First-principles data

crystal  symmetry  system  functional  remark  formation energy [eV per atom]  experiment
RuWO4  Cmmm  -  PBE  doubtful: it includes the strain energy of another functional's geometry  -1.52  -
SnSi2  Imma  -  rev-vdW-DF2  doubtful: it includes the strain energy of another functional's geometry  0.14  -
AlBN2  P3m1  -  vdW-DF-cx  doubtful: it includes the strain energy of another functional's geometry  -1.28  -
GaF3  R-3c  -  PBEsol  -  -2.60  formation enthalpy -278 kcal/mol (single crystal, 298 K)
Cr3Ag2SeS5Te  P3  -  PBEsol  -  -0.47  -
Hf2SSe3  P-3m1  two-dimensional (2D) nanosheet, 1 layer thick  r2SCAN+D3(BJ)  -  -1.56  -
alpha-VSr2O4  -  -  revPBE  -  -2.77  -
As4SO2Se3  -  two-dimensional (2D) nanosheet  LDA  doubtful: it includes the strain energy of another functional's geometry  -0.30  -